Computed values

| Compound | Space group | System | Functional | Remark | Local spin population from Voronoi analysis [electrons] | Atomic d spin population ρd (PAW sphere) [electrons] |
|---|---|---|---|---|---|---|
| polar orthorhombic hafnium oxide | Pca2₁ | carbon incorporated on the oxygen sublattice neighboring carbon incorporated on the oxygen sublattice, charge -1, spin 1/2, on the O site with 4 Hf at a mean 2.18 Å and the O site with 4 Hf at a mean 2.18 Å, about C1 symmetry, nucleus: Hf with 6 O at 2.03 to 2.86 Å and 2 C at 2.16 to 2.19 Å, 2.19 Å from the atom with the most spin | HSE06 | the electron may be partly the host's own | 0.006 | 0.003 |